DFT results

1. a-InGaZnO₄ at a low density of 5.53 g/cm³, O atom (bonded to 1 Ga and 2 Zn; 2.59 Å from the defect) at an O vacancy (charge 0; the missing O was bonded to 1 In, 1 Ga and 1 Zn; nearest metals Ga at 1.6 Å, In at 1.8 Å, Zn at 1.9 Å, Zn at 3.1 Å and Zn at 3.1 Å): LAK on r2SCAN geometries (remark: such values missed their lab check; a learned potential made the glass; includes a lasting rearrangement of the glass) ¹⁷O QCC (C_Q) 4.53 MHz